[r2SCAN+D3(BJ)] V2Se3 (C2/m): shortest distance from Se to its first shell of neighbours = 2.423 Å, longest distance from Se to its first shell of neighbours = 2.557 Å
[DFT-r2SCAN] In2Zr2Se3S3 (Pm, No. 6): shortest distance from Se to its first shell of neighbours = 2.768 Å, longest distance from Se to its first shell of neighbours = 2.794 Å
[DFT-HSE06] Cu2CdSiS2Se2 (C2, No. 5): shortest distance from Se to its first shell of neighbours = 2.288 Å, longest distance from Se to its first shell of neighbours = 2.652 Å
[HSE06+D3] indium(II) selenide (InSe) (C2/m, No. 12): shortest distance from Se to its first shell of neighbours = 2.663 Å, longest distance from Se to its first shell of neighbours = 2.674 Å
[HSE06+D3] SnGe2SSe5 (Cm, No. 8): shortest distance from Se to its first shell of neighbours = 2.529 Å, longest distance from Se to its first shell of neighbours = 2.684 Å
[DFT-HSE06] Al2Se3S2 (Cm, No. 8): shortest distance from Se to its first shell of neighbours = 2.445 Å, longest distance from Se to its first shell of neighbours = 2.836 Å
[r2SCAN+D3(BJ)] VReSe3Te (Pm, No. 6): shortest distance from Se to its first shell of neighbours = 2.432 Å, longest distance from Se to its first shell of neighbours = 2.624 Å
[DFT-r2SCAN] Cu4Hg2SnGeSe8 (Amm2, No. 38), +0.75% shear strain between [010] and [100] (remark: doubtful: the differences between the cells may be largely numerical noise or rounding): shortest distance from Se to its first shell of neighbours = 2.408 Å
[DFT-r2SCAN] Nb2Se3 (P2_1/m, No. 11): shortest distance from Se to its first shell of neighbours = 2.515 Å, longest distance from Se to its first shell of neighbours = 3.034 Å
[DFT-r2SCAN] Cu2SiSe3 (Cc, No. 9): shortest distance from Se to its first shell of neighbours = 2.259 Å, longest distance from Se to its first shell of neighbours = 2.461 Å
[DFT-r2SCAN] Cd4Se3Te (Cm, No. 8): shortest distance from Se to its first shell of neighbours = 2.657 Å, longest distance from Se to its first shell of neighbours = 2.693 Å
[r2SCAN+D3(BJ)] Hf2PtS2Se4 (Cm, No. 8): shortest distance from Se to its first shell of neighbours = 2.516 Å, longest distance from Se to its first shell of neighbours = 2.711 Å
[DFT-r2SCAN] Mg2Pb5S5Se2 (Cm, No. 8): shortest distance from Se to its first shell of neighbours = 2.821 Å, longest distance from Se to its first shell of neighbours = 3.256 Å
[DFT-HSE06] Al2Ga2S5Se (C2, No. 5): shortest distance from Se to its first shell of neighbours = 2.509 Å, longest distance from Se to its first shell of neighbours = 2.565 Å
[r2SCAN+D3(BJ)] In4S2Se3Te (Pm, No. 6): shortest distance from Se to its first shell of neighbours = 2.557 Å, longest distance from Se to its first shell of neighbours = 2.723 Å
[DFT-HSE06] MgSn5Se6 (C2/m, No. 12): shortest distance from Se to its first shell of neighbours = 2.777 Å, longest distance from Se to its first shell of neighbours = 3.237 Å
[r2SCAN+D3(BJ)] AgSe2O5 (C2/c, No. 15): shortest distance from Se to its first shell of neighbours = 1.675 Å, longest distance from Se to its first shell of neighbours = 1.831 Å
[r2SCAN+rVV10] PbBi2Te2Se2 (P2/m): shortest distance from Se to its first shell of neighbours = 2.849 Å, longest distance from Se to its first shell of neighbours = 3.264 Å
[rev-vdW-DF2] Se (C2/c): shortest distance from Se to its first shell of neighbours = 2.364 Å, longest distance from Se to its first shell of neighbours = 2.414 Å
[DFT-HSE06] ZnCdSe4 (P2_1/c, No. 14): shortest distance from Se to its first shell of neighbours = 2.351 Å, longest distance from Se to its first shell of neighbours = 2.835 Å
[rVV10] C4H10Se (P21): shortest distance from Se to its first shell of neighbours = 1.491 Å, longest distance from Se to its first shell of neighbours = 1.491 Å
[DFT-r2SCAN] LuNbSe4 (C2/c), +0.5% biaxial strain in the (001) plane (remark: doubtful: the cell may not be fully relaxed): shortest distance from Se to its first shell of neighbours = 2.441 Å, longest distance from Se to its first shell of neighbours = 2.982 Å
[r2SCAN+D3(BJ)] AsSe2 (C2/m, No. 12): shortest distance from Se to its first shell of neighbours = 2.370 Å, longest distance from Se to its first shell of neighbours = 2.701 Å
[r2SCAN+rVV10] C5RuSe5 (C2/c): shortest distance from Se to its first shell of neighbours = 1.676 Å, longest distance from Se to its first shell of neighbours = 1.691 Å